Computed values

The F-Zr pair (F_{O}–Zr_{La}) in hexagonal lanthanum oxide (P-3m1, no. 164) (charge -1, spin 1/2, on the O site with 6 La at a mean 2.73 Å, about C1 symmetry, nucleus: F with 5 La at 2.61 to 2.93 Å and 2 O at 2.94 to 2.98 Å, part of the defect, 2.77 Å from the atom with the most spin) was studied in PBEsol on HSE06 geometries (remark: the cell is far too small for this state; in a test radical the isotropic part was over 25% off the all-electron value), where its Fermi contact hyperfine constant for ¹⁹F equals 5.43 MHz and its axial component b of the fluorine-19 hyperfine interaction (A∥ = a_iso + 2b) equals 0.66 MHz.
F on O's site next to W on Hf's site in HfZrO4 (Pc) (polar orthorhombic phase, Hf and Zr in alternate (001) planes, charge 0, spin 3/2, on the O site with 2 Hf and 1 Zr at a mean 2.11 Å, about C1 symmetry, nucleus: F with 1 W at 2.20 Å, 1 Zr at 2.28 Å, 1 Hf at 2.32 Å and 1 O at 2.52 Å, part of the defect, 2.2 Å from the atom with the most spin) was studied in HSE06 (remark: in a test radical the isotropic part was over 25% off the all-electron value), where its Fermi contact hyperfine constant for ¹⁹F equals 12.0 MHz and its axial component b of the fluorine-19 hyperfine interaction (A∥ = a_iso + 2b) equals 8.62 MHz.
The B-F pair (B_{Ga}–F_{N}) in alpha-gallium nitride (charge +1, spin 1/2, about C1 symmetry, nucleus: F with 2 Ga at 1.95 to 1.97 Å, part of the defect, 2.59 Å from the atom with the most spin) was studied in r2SCAN on HSE06 geometries (remark: this charge is never the stable one; in a test radical the isotropic part was over 25% off the all-electron value), where its Fermi contact hyperfine constant for ¹⁹F equals 1222 MHz and its axial component b of the fluorine-19 hyperfine interaction (A∥ = a_iso + 2b) equals 95.8 MHz.
Within HSE06, F on O's site next to La on Zr's site in monoclinic ZrO2 (P21/c) (charge +1, spin 1/2, on the O site with 3 Zr at a mean 2.09 Å, about C1 symmetry, nucleus: F with 2 Zr at 2.10 to 2.25 Å and 1 La at 2.32 Å, part of the defect, 3.11 Å from the atom with the most spin) (remark: a lower, rearranged state exists; in a test radical the isotropic part was over 25% off the all-electron value) is found to have a Fermi contact hyperfine constant for ¹⁹F of -0.15 MHz and an axial component b of the fluorine-19 hyperfine interaction (A∥ = a_iso + 2b) of 1.31 MHz.
Within HSE06, the F-Ti pair (F_{O}–Ti_{Hf}) in monoclinic hafnium oxide (P2_1/c, no. 14) (charge 0, spin 1/2, on the O site with 3 Hf at a mean 2.08 Å, about C1 symmetry, nucleus: F with 2 Hf at 2.12 to 2.24 Å and 1 Ti at 2.21 Å, part of the defect, 2.21 Å from the atom with the most spin) (remark: in a test radical the isotropic part was over 25% off the all-electron value) is found to have a Fermi contact hyperfine constant for ¹⁹F of 0.54 MHz and an axial component b of the fluorine-19 hyperfine interaction (A∥ = a_iso + 2b) of 12.0 MHz.
F on O's site next to a vacancy of Mg in MgO (Fm-3m) (charge +2, spin 3/2, about C2v symmetry, nucleus: F with 5 Mg at 2.09 to 2.18 Å, part of the defect, 3.05 Å from the atom with the most spin) was studied in DD-PBE0 on HSE06 geometries (remark: HSE06, which gave the structure, may spread the hole too far), where its Fermi contact hyperfine constant for ¹⁹F equals -4.55 MHz, its axial component b of the fluorine-19 hyperfine interaction (A∥ = a_iso + 2b) equals -1.42 MHz and its net spin within the atom's Voronoi cell equals 0.000 electrons.
The C-F pair (C_{Si}–F_{C}) in 4H-silicon carbide (P6_3mc, no. 186) (4H polytype, charge 0, spin 1/2, on the hexagonal site of Si and the quasi-cubic site of C, about Cs symmetry, nucleus: F with 1 Si at 1.62 Å, part of the defect, 2.4 Å from the atom with the most spin) was studied in r2SCAN on HSE06 geometries (remark: in a test radical the isotropic part was over 25% off the all-electron value), where its Fermi contact hyperfine constant for ¹⁹F equals 68.6 MHz and its axial component b of the fluorine-19 hyperfine interaction (A∥ = a_iso + 2b) equals 14.7 MHz.
Within HSE06, the F-vacancy pair (F_{O}–V_{O}) in hexagonal germanium dioxide (charge 0, spin 1/2, about C1 symmetry, nucleus: F with 1 Ge at 1.73 Å, part of the defect, 3.17 Å from the atom with the most spin) (remark: this charge is never the stable one; in a test radical the isotropic part was over 25% off the all-electron value) is found to have a Fermi contact hyperfine constant for ¹⁹F of 21.2 MHz and an axial component b of the fluorine-19 hyperfine interaction (A∥ = a_iso + 2b) of 4.46 MHz.
The F-F pair (F_{O}–F_{O}) in cubic yttrium oxide (charge +1, spin 1/2, about C1 symmetry, nucleus: F with 4 Y at 2.28 to 2.49 Å, part of the defect, 2.32 Å from the atom with the most spin) was studied in DD-PBE0 on HSE06 geometries (remark: this charge is never the stable one), where its Fermi contact hyperfine constant for ¹⁹F equals 227 MHz, its axial component b of the fluorine-19 hyperfine interaction (A∥ = a_iso + 2b) equals 28.0 MHz and its net spin within the atom's Voronoi cell equals 0.096 electrons.
The F-N pair (F_{O}–N_{O}) in alpha-alumina (charge +1, spin 1/2, about C1 symmetry, nucleus: F with 3 Al at 1.89 to 2.16 Å, part of the defect, 2.66 Å from the atom with the most spin) was studied in DD-PBE0 on HSE06 geometries, where its Fermi contact hyperfine constant for ¹⁹F equals -12.7 MHz, its axial component b of the fluorine-19 hyperfine interaction (A∥ = a_iso + 2b) equals 2.85 MHz and its net spin within the atom's Voronoi cell equals -0.001 electrons.
Within r2SCAN on HSE06 geometries, the Al-F pair (Al_{Ti}–F_{O}) in anatase (titanium dioxide) (charge +1, spin 1/2, about C1 symmetry, nucleus: F with 1 Al at 1.90 Å and 2 Ti at 2.12 to 2.29 Å, part of the defect, 2.6 Å from the atom with the most spin) (remark: a lower, rearranged state exists; in a test radical the isotropic part was over 25% off the all-electron value) is found to have a Fermi contact hyperfine constant for ¹⁹F of 26.9 MHz and an axial component b of the fluorine-19 hyperfine interaction (A∥ = a_iso + 2b) of 26.5 MHz.